DFT results

| compound | space group | case | method | mass density [g/cc] | average nearest-neighbor distance ⟨d_NN⟩ [Å] | shortest N nearest-neighbor distance [Å] | expt. |
|---|---|---|---|---|---|---|---|
| α-N | Pa-3 | started as Pa-3 | HSE06+D3 | 1.091 | 1.102 | 1.102 | density = 1.026 g/cm³ (face-centred cubic, single crystal) |